Simulation summary

HSE12s predicts that Sc₃Ru₂Au (P4/mmm) has a D(E) averaged from about 0.4 eV below to about 0.4 eV above E_F of 0.351 states/eV per atom.
PBEsol gives Ni_{Co} in CaCoGa₄ (P2₁/m) (1 in 4) a D(E) averaged from about 0.4 eV below to about 0.4 eV above E_F of 0.451 states/eV per atom.
PBEsol gives V_{Y}× in Mg₃Y₃PdGa₂ (P31m) (27-atom cell) a D(E) averaged from about 0.4 eV below to about 0.4 eV above E_F of 0.773 states/eV per atom.
HSE06 gives V_{Si}× (site 3 of 6) in SnSi₆CGe₆ (P1) (28-atom cell) a D(E) averaged from about 0.4 eV below to about 0.4 eV above E_F of 0.147 states/eV per atom.